Computed values

At the r²SCAN+rVV10 level, CsTlTiCl6 (P312) shows a calculated min. direct gap of 2.20 eV and a calculated band-gap energy (incl. SOC) of 2.11 eV.